According to DFT-LDA, a bilayer of α-In2Se3-type In2S3 (fourfold side down) sliding from AbBcA BaAcB to AbBcA CbBaC stacking (sites labeled bottom to top, uppercase for anions and lowercase for cations) (remark: not checked against measurements; rough, as the gap is nearly or fully closed; a layer's own planes slip at some shifts, so it may keep its form only by symmetry; a change to the β form may be easier than sliding) has a sliding barrier (out of AbBcA BaAcB stacking) of 21.86 meV per unit cell, a sliding barrier per area (out of AbBcA BaAcB stacking) of 1.726 meV/Å² and a sliding barrier (out of AbBcA CbBaC stacking) of 21.21 meV per unit cell.
At the rev-vdW-DF2 level, bilayer α-In2Se3 with oppositely polarized layers (tetrahedral sides outward) sliding from AbBcA BaCcB into AbBcA CbAaC registry (biaxial strain of +2%, stacking sequence read from the bottom up, capital letters denote anions) (remark: not checked against measurements; sensitive to the choice of valence shells; a change to the β form may be easier than sliding) shows a sliding barrier of 27.39 meV per unit cell and a sliding barrier per area of 1.847 meV/Å².